Task: estimate the LAK on r2SCAN geometries result for a Ga atom (bonded to 4 O; 3.37 Å from the defect) at interstitial H (charge -1; as a hydroxyl; nearest metals Ga at 2.4 Å, Zn at 2.5 Å, In at 3.1 Å, Ga at 3.4 Å and Zn at 3.6 Å) in amorphous InGaZnO4 of low density (5.53 g/cm³) (remark: such values missed their lab check; a learned potential made the glass; metals trap two of the electrons, and in HSE06 such forms are almost never as stable as charge +1; includes a lasting rearrangement of the glass).
Answer: gallium-71 quadrupolar coupling C_Q 15.6 MHz

Task: estimate the LAK on r2SCAN geometries result for a Ga atom (bonded to 4 O; 3.57 Å from the defect) at interstitial H (charge +1; as a hydroxyl; nearest metals Ga at 2.3 Å, Zn at 2.4 Å, Zn at 2.7 Å, Zn at 2.7 Å and Ga at 3.2 Å) in amorphous multicomponent oxide with In, Ga and Zn cations in a mole ratio of 1:3:2 (remark: such values missed their lab check; a learned potential made the glass; the sign means little, as η is near 1).
Answer: gallium-71 quadrupolar coupling C_Q 5.6 MHz